Computed values

Within r²SCAN, Hf₃Ni₄As₄ (Pm) is found to have a K_0 of 150 GPa.
NaAuS2 (P21/c) was studied in r²SCAN, where its formation energy per atom equals -0.63 eV atom⁻¹.
Within r2SCAN+rVV10, YbBiBr₆ (R3) is found to have a net magnetic moment μ of 0.00 μ_B/atom.
BaNbTeO6 (P-31c) was studied in r²SCAN, where its imaginary part of the interband dielectric function at 3 eV equals 0.03 and its imaginary part of the interband dielectric function at 5 eV equals 1.7.
La₃MgN (Pmmm) was studied in r2SCAN+rVV10, where its mean La Bader volume equals 29.3 Å^3, its mean Mg Bader volume equals 36.0 Å^3 and its mean N Bader volume equals 14.8 Å^3.
Within r²SCAN, ZrMnSb₂ (P-3m1) is found to have a DOS at E_F of 0.40 per eV per atom.
Within r2SCAN+U+rVV10, MoO2 (R3m) is found to have a mean Mo Bader volume of 10.0 Å^3 and a mean O Bader volume of 11.8 Å^3.
Within r²SCAN, NdMnPO (P4/nmm) is found to have a mean Nd Bader volume of 17.7 Å^3, a mean Mn Bader volume of 12.7 Å^3, a mean P Bader volume of 26.4 Å^3 and a mean O Bader volume of 13.1 Å^3.
FePdBr₆ (C2/m) was studied in r2SCAN+U+rVV10, where its net magnetic moment μ equals 0.00 μ_B/atom.
Within r2SCAN+rVV10, FeIrSb₆ (C2/m) is found to have a 3d-projected local density of states at the Fermi level per eV per iron atom of 0.088, a 5d-projected local density of states at the Fermi level per eV per iridium atom of 0.012, a 5s-projected local density of states at the Fermi level per eV per antimony atom of 0.002 and a 5p-projected local density of states at the Fermi level per eV per antimony atom of 0.017.
Within r2SCAN+rVV10, CaHfBi₂ (R3m) is found to have a reflectance at 450 nm of 39 %, a reflectance at 550 nm of 38 %, a reflectance at 633 nm of 36 % and a reflectance at 650 nm of 37 %.
RaLaCuO2(BO3) (P4bm) was studied in HSE, where its max. abs. magnetic moment per Cu atom (within atomic spheres) equals 0.68 μ_B.
C16H13ClN2S (P-1) was studied in r2SCAN with spin–orbit coupling, where its bandgap (r2SCAN, SOC included) equals 1.85 eV.
Within r²SCAN, Co₂Ni₅Rh₅ (C2/m) is found to have a theoretical band gap of 0.00 eV.
Within r2SCAN+rVV10, Cs₂OsOCl₅ (I4mm) is found to have a formation energy per atom of -1.53 eV atom⁻¹.
Within r²SCAN, Li₂ClF (P4/nmm) is found to have a first-neighbor distance r(Li–F) of 1.92 Å and a first-neighbor distance r(Li–Cl) of 2.53 Å.
CrPd₆Zn₅ (Cmmm) was studied in r²SCAN, where its net magnetic moment μ equals 0.00 μ_B/atom.
Y₅Zr (Amm2) was studied in r²SCAN, where its net magnetic moment μ equals 0.42 μ_B/atom.
Y₅Si₂Sb₂ (Cmce) was studied in r2SCAN+rVV10, where its absorption cross section per unit volume of a small sphere in water from 400 to 700 nm equals 15 μm²/μm³ and its absorption cross section per unit volume of a small sphere in water from 700 to 1350 nm equals 5.7 μm²/μm³.
Cs₃Pb₂F₇ (I4/mmm) was studied in r²SCAN, where its electron effective mass in the ab plane equals 0.47 m_0 and its electron m* (∥ c) equals 1.4 m_0.
Rb3Sr2PtO6 (C2/m) was studied in r²SCAN, where its formation energy per atom equals -1.73 eV atom⁻¹.
Cs₃Br₂Cl (Immm) was studied in r2SCAN+rVV10, where its m_h* (∥ b) equals 0.87 m_0, its m*_h,a equals 23 m_0 and its c-axis hole effective mass equals 36 m_0.
Within r2SCAN+rVV10, LiSrTeBr (R-3m) is found to have an energy offset between the first and second valence bands of 0.00 eV.
Al (R-3m) was studied in r²SCAN, where its width of the photon-energy range with hyperbolic dispersion equals 0.00 eV and its average interband ε₂ between 800 and 2500 nm equals 87.